Computed values

* Sc₂SiGeSe₆ (R3), biaxial ε_∥ = -3%, (0001) plane: HSE06+D3(BJ) lowest q = 0 optical phonon frequency ν_opt (minus sign if imaginary) 89.31 cm^-1
* Ca₃Al₂Te₆ (R3): HSE06 calculated band gap 1.45 eV
* Ba₃Lu₂O₇ (I4/mmm): HSE06 DOS within ~0.4 eV of E_F 0.677 states/eV per atom, Voigt–Reuss–Hill shear modulus 41.55 GPa, E_VRH 109.2 GPa, elastic stiffness coefficient c11 177.3 GPa, elastic stiffness coefficient c12 52.11 GPa, elastic stiffness coefficient c13 62.86 GPa
* NaLi₅ (P6̄2m): PBEsol calculated band gap 0.00 eV
* Au2SiSe3 (Cc): PBEsol average volume per atom 23.0 A^3/atom
* TaWAs2 (Imm2): PBEsol DOS within ~0.2 eV of E_F 0.364 states/eV per atom, mean magnitude of the group velocity on the Fermi surface 4.971 10⁵ m/s, Voigt–Reuss–Hill shear modulus 105.3 GPa, E_VRH 270.1 GPa, VRH Poisson's ratio 0.282, polycrystalline longitudinal elastic wave velocity v_l 5.178 km/s
* LaYH₄ (P4/mmm), m/n superlattice, m = 1, n = 1: r2SCAN+SOC ρλ along the c-axis 17.91 10⁻¹⁶ Ω m²
* CoPdNi₂ (R3m): PBEsol lowest q = 0 optical phonon frequency ν_opt (minus sign if imaginary) 81.05 cm^-1
* ordered ScSi₁.₅Ge₀.₅ (R3̄m): LDA average volume per atom 15.8 A^3/atom
* Ti₂Pt₂GeSi (R3m), biaxial ε_∥ = -1%, (0001) plane: PBEsol (remark: doubtful) static dielectric constant 23.2
* PtIn₂ (Fm3̄m): LDA+SOC lowest q = 0 optical phonon frequency ν_opt (minus sign if imaginary) 142.6 cm^-1
* IrAsO₄ (I4₁md): rMS-RPBEl net magnetization 0.04 μ_B/atom
* HfIrAgSn (I-4m2): PBEsol E_form -0.37 eV atom⁻¹
* potassium tribromide (P1̄): r²SCAN E_form -1.14 eV atom⁻¹
* Si₅C₃ (Amm2), under 8 GPa: GFN1-xTB (tight binding) DOS within ~0.2 eV of E_F 0.221 states/eV per atom
* KLiNb2O6 (R3m): PBEsol average volume per atom 12.6 A^3/atom